DFT results

| crystal | space group | system | functional | remark | electron affinity (EA) [eV] |
|---|---|---|---|---|---|
| K<sub>2</sub>LiAlP<sub>2</sub> (0 1 0) | Ibam | top layer K, then P, from the bulk band edges | HSE06 hybrid DFT | The ionisation energy lies outside the usual range, so it may be wrong | -0.60 |
| skutterudite CeRu₄P₁₂ | - | (211) facet, P-terminated, with CeRu₂ beneath, from the bulk band edges | r2SCAN meta-GGA | - | 3.94 |
| LaMnTeO<sub>6</sub> (0 1 1) | C2/c | top layer 2 O, then 2 O and MnTe, from the bulk band edges | r2SCAN+U | - | 4.54 |
| Ba<sub>3</sub>AsN (1 1 0) | C2/m | top layer BaAs, then 2 Ba, from the bulk band edges | HSE06 hybrid DFT | - | 1.44 |
| Pb<sub>9</sub>O<sub>4</sub>Br<sub>10</sub> (0 0 1) | P4/n | top layer Br (out of 5 Br), then a half layer of Br, 4 Br (out of 5 Br) and 4 Pb, from the bulk band edges | HSE06 hybrid DFT | - | 3.66 |
| MgCd<sub>3</sub>Se<sub>4</sub> (1 0 0) | P-43m | top layer a half layer of Cd, then 2 Se, from the bulk band edges | r2SCAN+rVV10 | - | 4.36 |
| AuInO2 | R-3m | (01-12) surface, ending in O over AuIn, from the bulk band edges | r2SCAN meta-GGA | - | 4.89 |
| BaLa<sub>2</sub>Cr<sub>2</sub>TiO<sub>9</sub> (1 1 1) | Cmmm | top layer O (out of LaCrO), then a half layer of O, BaTi (out of BaTiO) and 2 O, from the bulk band edges | HSE06 hybrid DFT | - | 1.91 |
| Cd2OS | I-42d | (001) surface, ending in half a plane of Cd over OS, from the bulk band edges | r2SCAN meta-GGA | - | 5.02 |
| Ba<sub>2</sub>SrO<sub>3</sub> (10-12) | P-3m1 | top layer Ba<sub>2</sub>SrO<sub>3</sub>, then Ba<sub>2</sub>SrO<sub>3</sub>, from the bulk band edges | r2SCAN meta-GGA | - | 0.82 |
| BaB4O7 | Pnma | (001) surface, ending in 4 O over BaB4O3, from the bulk band edges | r2SCAN meta-GGA | - | -0.25 |
| SrAg<sub>2</sub>SnSe<sub>2</sub>S<sub>2</sub> (2 0 -1) | C2 | top layer a half layer of Sr, then S, from the bulk band edges | HSE06 hybrid DFT | - | 2.87 |
| YIrO<sub>4</sub> (1 0 -1) | P2<sub>1</sub>/c | top layer 2 O, then O, from the bulk band edges | r2SCAN meta-GGA | - | 5.78 |
| C12H8Ag2FeN8 | C2/c | (010) surface, ending in half a plane of H over 2 C, 2 N, half a plane of H and 2 C, from the bulk band edges | r2SCAN+rVV10 | - | 3.15 |
| BaUO<sub>4</sub> (0 0 1) | Pbcm | top layer BaO, then O, from the bulk band edges | r2SCAN meta-GGA | - | 1.94 |
| In2CrTiF8 | P-1 | (010) surface, ending in half a plane of In over 2 F, from the bulk band edges | r2SCAN+U+rVV10 | - | 2.97 |
| PbP<sub>7</sub> (1 0 0) | P2<sub>1</sub>/c | top layer P, then P and Pb, from the bulk band edges | HSE06 hybrid DFT | - | 4.26 |
| La<sub>3</sub>SiN<sub>4</sub>F (0 1 0) | Pnma | top layer La, then N, from the bulk band edges | HSE06 hybrid DFT | - | -0.30 |
| GaF<sub>3</sub> (11-20) | R-3c | top layer a half layer of F, then a half layer of F and F, from the bulk band edges | r2SCAN meta-GGA | - | 6.11 |
| ZnMnSi<sub>2</sub>O<sub>6</sub> (0 1 0) | C2/c | top layer Zn (out of ZnO<sub>2</sub>), then 2 O (out of ZnO<sub>2</sub>) and Mn, from the bulk band edges | HSE06 hybrid DFT | - | 2.50 |
| Cs<sub>2</sub>GeSe<sub>4</sub> (1 1 0) | C2/m | top layer Cs, then Se, from the bulk band edges | HSE06 hybrid DFT | - | 2.20 |
| Ca<sub>3</sub>Ga<sub>2</sub>Si<sub>3</sub>O<sub>12</sub> (1 1 0) | Ia-3d | top layer a half layer of Ga<sub>2</sub>O<sub>2</sub>, then O, 2 O, CaSi, 2 O, CaSi, 2 O, CaSi, 2 O, O, Ga<sub>2</sub>O<sub>2</sub> and O, from the bulk band edges | HSE06 hybrid DFT | - | 1.63 |
| BaLaAgSe<sub>3</sub> (1 3 0) | Cmcm | top layer Ag, then BaSe, from the bulk band edges | r2SCAN+rVV10 | - | 2.67 |
| rock-salt ScN | Fm-3m | (110) surface, ending in half a plane of ScN over ScN, from the bulk band edges | r2SCAN meta-GGA | - | 3.38 |
| MgCdTe<sub>2</sub> (11-20) | P3m1 | top layer MgCdTe<sub>2</sub>, then MgCdTe<sub>2</sub>, from the bulk band edges | r2SCAN+rVV10 | - | 3.87 |
| Ca10V3O12(PO4)3F2 | P-6 | (0001) surface, ending in half a plane of Ca over 3 O and Ca3V3O6F, from the bulk band edges | HSE06 hybrid DFT | - | 1.86 |
| RbK₂TbV₂O₈(011̄2) | P3̄m1 | outermost layer O, subsurface KO, from the bulk band edges | HSE06 hybrid DFT | 4f levels left out | 2.49 |
| Sr<sub>3</sub>(BO<sub>3</sub>)<sub>2</sub> (0001) | R-3c | top layer BO<sub>3</sub>, then 3 Sr, from the bulk band edges | r2SCAN meta-GGA | - | -0.14 |
| KCdCl<sub>3</sub> (1 0 1) | Pnma | top layer Cl, then K, from the bulk band edges | r2SCAN+rVV10 | - | 3.24 |
| MgZrN<sub>2</sub> (1 0 0) | I4<sub>1</sub>/amd | top layer MgZrN<sub>2</sub>, then MgZrN<sub>2</sub>, from the bulk band edges | HSE06 hybrid DFT | - | 3.04 |
| Sr<sub>2</sub>LaTa<sub>3</sub>O<sub>11</sub> (0 0 1) | Immm | top layer Sr, then 2 O, from the bulk band edges | HSE06 hybrid DFT | - | 2.92 |
| BaSn<sub>3</sub>O<sub>4</sub> (21-30) | P-62c | top layer Sn (out of Sn<sub>2</sub>O<sub>2</sub>), then Sn, 2 O, Sn (out of BaSnO), 2 O, 2 Sn (out of Sn<sub>2</sub>O<sub>2</sub>), Sn and BaO, from the bulk band edges | HSE06 hybrid DFT | - | 2.68 |